First-principles data

Compound & Space group & System & Theory & Remark & Result \\
\hline
tetragonal Al$_3$Ru$_2$ & I4/mmm, No. 139 & vacancy-mediated Cr diffusion, on the Al sublattice, in a pair with one Al vacancy & r2SCAN meta-GGA & not checked against measurements; an upper bound; activation energies built on it missed their lab check & migration barrier (within the (001) plane) 0.92 eV; upper bound on the migration barrier (in all three dimensions) 3.68 eV; top of the highest hop in which the guest moves (above the lowest guest-vacancy pair) 0.66 eV \\
trigonal Ta$_2$C & P$\bar{3}$m1, No. 164 & vacancy-mediated Au diffusion, on the Ta sublattice, in a pair with one Ta vacancy & PBEsol on r²SCAN geometries & not checked against measurements; activation energies built on it missed their lab check & migration barrier (within the (001) plane) 2.81 eV; upper bound on the migration barrier (in all three dimensions) 4.75 eV; top of the highest hop in which the guest moves (above the lowest guest-vacancy pair) 2.07 eV \\
cubic AlIr & Pm$\bar{3}$m, No. 221 & vacancy-mediated Ru diffusion, on the Ir sublattice, in a pair with one Ir vacancy & PBEsol on r²SCAN geometries & not checked against measurements; an upper bound; activation energies built on it missed their lab check & migration barrier (in all three dimensions) 5.12 eV; top of the highest hop in which the guest moves (above the lowest guest-vacancy pair) 5.12 eV \\
orthorhombic Mo$_2$C & Pbcn, No. 60 & vacancy-mediated Sb diffusion, on the Mo site, paired with a V_Mo, axes a < c < b & PBEsol on r²SCAN geometries & not checked against measurements; activation energies built on it missed their lab check & migration barrier (along [100]) 4.23 eV; upper bound on the migration barrier (within the (010) plane) 4.37 eV; upper bound on the migration barrier (in all three dimensions) 4.39 eV; top of the highest hop in which the guest moves (above the lowest guest-vacancy pair) 4.03 eV \\
NiSi & Pnma & Ir migration by the vacancy mechanism, starting from Ir on Si's site and a vacancy of Si, whose lowest pair has Ir moved to Ni's site, axes b < a < c & r2SCAN meta-GGA & not checked against measurements; activation energies built on it missed their lab check & migration barrier (along [010]) 1.65 eV; upper bound on the migration barrier (within the (100) plane) 1.76 eV; upper bound on the migration barrier (in all three dimensions) 2.08 eV; top of the highest hop in which the guest moves (above the lowest guest-vacancy pair) 1.65 eV \\
cubic Mo & Im$\bar{3}$m, No. 229 & vacancy-mediated Os diffusion, on the Mo sublattice, in a pair with one Mo vacancy & r2SCAN meta-GGA & not checked against measurements & migration barrier (in all three dimensions) 1.43 eV; top of the highest hop in which the guest moves (above the lowest guest-vacancy pair) 1.43 eV; solute-vacancy binding energy (positive if they attract) 0.42 eV \\
cubic Al$_2$Pt & Fm$\bar{3}$m, No. 225 & vacancy-mediated Y diffusion, on the Al sublattice, in a pair with one Al vacancy & r2SCAN meta-GGA & not checked against measurements; activation energies built on it missed their lab check & migration barrier (in all three dimensions) 1.12 eV; top of the highest hop in which the guest moves (above the lowest guest-vacancy pair) 0.07 eV \\
hexagonal NbN & P$\bar{6}$m2, No. 187 & Fe diffusing interstitially & RPBE on r²SCAN geometries & not checked against measurements & migration barrier (in all three dimensions) 2.86 eV; solution energy at the highest saddle (against bulk Fe) 9.09 eV \\
cubic NbC & Fm$\bar{3}$m, No. 225 & vacancy-mediated Ir diffusion, on the C sublattice, in a pair with one C vacancy & RPBE on r²SCAN geometries & not checked against measurements; the ideal crystal is unstable in this method; activation energies built on it missed their lab check & migration barrier (in all three dimensions) 2.47 eV; top of the highest hop in which the guest moves (above the lowest guest-vacancy pair) 1.59 eV \\
hexagonal GeO$_2$ & - & Au diffusing interstitially, path: the lowest for long-range travel along one line, charge +1 & HSE06 hybrid DFT & not checked against measurements & migration barrier 0.54 eV \\
IrSi & Pnma & Ag migration by the interstitial mechanism, axes b < a < c & RPBE on r²SCAN geometries & not checked against measurements & migration barrier (along [010]) 1.52 eV; migration barrier (in all three dimensions) 2.18 eV; solution energy at the highest saddle (against bulk Ag) 4.24 eV; energy of the true interstitial above the lowest form, where it takes a host atom's site 1.25 eV; migration barrier as a true interstitial, never resting on a host atom's site 2.01 eV \\
cubic TiC & Fm$\bar{3}$m, No. 225 & vacancy-mediated Li diffusion, on the Ti sublattice, in a pair with one Ti vacancy & optB86b-vdW on r²SCAN geometries & not checked against measurements; a lower path may be missing; activation energies built on it missed their lab check & migration barrier (in all three dimensions) 5.17 eV; top of the highest hop in which the guest moves (above the lowest guest-vacancy pair) 4.74 eV \\
wurtzite BeO & - & Cr diffusing interstitially, path: the lowest for long-range travel within one plane, charge +3 & r2SCAN meta-GGA & not checked against measurements & migration barrier 2.13 eV \\
hexagonal Ti & P6$_3$/mmc, No. 194 & vacancy-mediated Bi diffusion, on the Ti sublattice, in a pair with one Ti vacancy & r2SCAN meta-GGA & not checked against measurements & migration barrier (within the (001) plane) 0.66 eV; upper bound on the migration barrier (in all three dimensions) 0.78 eV; top of the highest hop in which the guest moves (above the lowest guest-vacancy pair) 0.44 eV; solute-vacancy binding energy (positive if they attract) 0.43 eV \\
c-BAs & - & N diffusing interstitially, path: the lowest for long-range travel, charge +1 & DFT (PBEsol) & not checked against measurements & migration barrier 1.16 eV; migration volume (positive if pressure raises the barrier) -1.6 Å³; slope of the migration barrier with tensile biaxial strain in the (001) plane (minimum over orientations) -42 meV/%; slope of the migration barrier with tensile biaxial strain in the (001) plane (maximum over orientations) 117 meV/%; slope of the migration barrier with tensile strain under uniaxial stress along [110] (minimum over orientations) -72 meV/%; slope of the migration barrier with tensile strain under uniaxial stress along [110] (maximum over orientations) 60 meV/% \\
Ti5Si3 & P63/mcm & Ge migration by the vacancy mechanism, starting from Ge on Ti's site and a vacancy of Ti, whose lowest pair has Ge moved to Si's site & RPBE on r²SCAN geometries & not checked against measurements; an upper bound; activation energies built on it missed their lab check & migration barrier (along [001]) 2.22 eV; upper bound on the migration barrier (in all three dimensions) 2.50 eV \\
hexagonal AlV$_2$C & P6$_3$/mmc, No. 194 & vacancy-mediated Ag diffusion, on the Al sublattice, in a pair with one Al vacancy & r2SCAN meta-GGA & not checked against measurements; activation energies built on it missed their lab check & migration barrier (within the (001) plane) 0.82 eV; top of the highest hop in which the guest moves (above the lowest guest-vacancy pair) 0.74 eV \\
NbSi2 & P6222 & Mg migration by the vacancy mechanism, on Si's site, paired with a vacancy of Si & optB86b-vdW on r²SCAN geometries & not checked against measurements; activation energies built on it missed their lab check & migration barrier (along [001]) 0.87 eV; upper bound on the migration barrier (in all three dimensions) 1.29 eV; top of the highest hop in which the guest moves (above the lowest guest-vacancy pair) 0.38 eV \\
Ta4N3 & I4/mmm & Ni migration by the interstitial mechanism, vacancy-ordered rock-salt structure & RPBE on r²SCAN geometries & not checked against measurements; a lower path may be missing & migration barrier (within the (001) plane) 3.95 eV; upper bound on the migration barrier (in all three dimensions) 4.04 eV; solution energy at the highest saddle (against bulk Ni) 6.29 eV \\
hexagonal TiB$_2$ & P6/mmm, No. 191 & Cr diffusing interstitially & r2SCAN meta-GGA & not checked against measurements & migration barrier (within the (001) plane) 0.65 eV; migration barrier (in all three dimensions) 2.18 eV \\
Nb & Im-3m & Mg migration by the vacancy mechanism, path: the lowest for long-range travel, on Nb's site, paired with a vacancy of Nb & RPBE & - & migration barrier 0.57 eV \\
hexagonal MoP & P$\bar{6}$m2, No. 187 & Ni diffusing interstitially & RPBE on r²SCAN geometries & not checked against measurements & migration barrier (along [001]) 1.91 eV; upper bound on the migration barrier (in all three dimensions) 3.15 eV; solution energy at the highest saddle (against bulk Ni) 4.03 eV \\
hexagonal AlTa$_2$C & P6$_3$/mmc, No. 194 & Ge diffusing interstitially & PBEsol on r²SCAN geometries & not checked against measurements & migration barrier (within the (001) plane) 0.21 eV; upper bound on the migration barrier (in all three dimensions) 7.67 eV; solution energy at the highest saddle (against bulk Ge) 2.38 eV \\
diffusion of the Si self-interstitial along the coincidence interface of B20 CoSi(001) with Ti(0001) & - & CSL-type match of 6:15 surface cells, in-plane rotation 0°, Ti strain 3.4% and -0.5% & DFT (PBEsol) & the same calculation in r2SCAN missed its lab check; an idealized interface; metastable, as the host can rebuild around the defect; not relaxed in its magnetic state; the interface was relaxed in a higher electronic state & migration barrier (along [010]) 2.94 eV \\